Computed values

| formula | symmetry | system | theory | calculated smallest direct gap [eV] |
|---|---|---|---|---|
| IrP₂ (iridium diphosphide) | P2₁/c | (010) surface, slab thickness = 14.5 Å | HISS | 0.899 |